DFT results

Crystal	Space group	Method	net spin moment [μB/atom]
MnBaSO	P2₁/m, No. 11	PBEsol	0.00
Fe₂TlNaS₄	C2, No. 5	PBE0	0.00
LuCu2O4	I41/a	vdW-DF2	0.00
V₃SnC₂Ge₂	Pmm2, No. 25	optB88-vdW	0.15